Computed values

At the r2SCAN+rVV10 level, a carbon-for-tungsten substitution (C_W) in 2H-WS2 (P63/mmc, hexagonal) shows a d_min(C–S), q = 0 of 1.79 Å and an off-center distance of the C dopant, charge state 0 of 1.18 Å.
According to DD-RSH-CAM, C on S's site in wurtzite CdS (P63mc) has a d_min(C–S), q = +3 of 1.58 Å, an off-center distance of the C dopant, charge state +3 of 1.43 Å, a d_min(C–S), q = +2 of 1.67 Å, an off-center distance of the C dopant, charge state +2 of 2.41 Å, a d_min(C–Cd), q = 0 of 2.28 Å and an off-center distance of the C dopant, charge state 0 of 0.06 Å.